First-principles data

KFePt3O8 (potassium iron platinum oxide) (Cm) by r²SCAN => cohesive energy with spin-orbit coupling 4.40 eV/atom
iridium trifluoride (Fd-3m) by r²SCAN => cohesive energy with spin-orbit coupling 3.79 eV/atom
IrH7F12 (C2/m) by r2SCAN+rVV10 => cohesive energy with spin-orbit coupling 3.36 eV/atom
PtSc6O12 (R-3) by r²SCAN => cohesive energy with spin-orbit coupling 6.43 eV/atom
Hf2TiS6 (hafnium titanium sulfide) (C2/m) by r2SCAN+rVV10 => cohesive energy with spin-orbit coupling 5.68 eV/atom
K2CuTaS4 (potassium copper tantalum sulfide) (Fddd) by r2SCAN+rVV10 => cohesive energy with spin-orbit coupling 4.50 eV/atom
ZnRuTaO6 (zinc ruthenium tantalum oxide) (P42nm) by r²SCAN => cohesive energy with spin-orbit coupling 5.53 eV/atom
Na3Mn2TaS6 (sodium manganese tantalum sulfide) (C2/m) by r²SCAN => cohesive energy with spin-orbit coupling 4.16 eV/atom
Pt(PO4)(OH) (P-1) by r²SCAN => cohesive energy with spin-orbit coupling 4.59 eV/atom
LaWN3 (Ama2) by r²SCAN => cohesive energy with spin-orbit coupling 6.34 eV/atom
ZnHfN2 (zinc hafnium nitride) (R-3m) by r²SCAN => cohesive energy with spin-orbit coupling 5.34 eV/atom
PtAlTaO6 (platinum aluminum tantalum oxide) (P42nm) by r²SCAN => cohesive energy with spin-orbit coupling 6.03 eV/atom
TaNb6Ru5 (Cmmm) by r²SCAN => cohesive energy with spin-orbit coupling 6.59 eV/atom
K2PtCl4F2 (I4/mmm) by r²SCAN => cohesive energy with spin-orbit coupling 3.26 eV/atom
TaRhB (Cmcm) by r²SCAN => cohesive energy with spin-orbit coupling 6.99 eV/atom
Rb2Pt(OH)6 (P-3) by r2SCAN+rVV10 => cohesive energy with spin-orbit coupling 3.79 eV/atom
Li8HfO6 (R-3) by r²SCAN => cohesive energy with spin-orbit coupling 4.78 eV/atom
C12H12Cl2N2Pt (C2/c) by r2SCAN+rVV10 => cohesive energy with spin-orbit coupling 4.91 eV/atom
hafnium oxide (Pbcn) by r²SCAN => cohesive energy with spin-orbit coupling 7.66 eV/atom; vs experimental value: HfO2 (monoclinic, P21/c): cohesive energy = 7.6959 eV per atom (0 K)
C30H44P2PtS2 (P-1) by r2SCAN+rVV10 => cohesive energy with spin-orbit coupling 4.53 eV/atom
Y-Ir-Zn compound YIrZn4 (F-43m) by r²SCAN => cohesive energy with spin-orbit coupling 3.21 eV/atom
La2WO6 (P21/c) by r²SCAN => cohesive energy with spin-orbit coupling 6.80 eV/atom
ScTaS4 (P2/m) by r2SCAN+rVV10 => cohesive energy with spin-orbit coupling 5.58 eV/atom
Na2WS4 (sodium tungsten sulfide) (I-42m) by r2SCAN+rVV10 => cohesive energy with spin-orbit coupling 4.14 eV/atom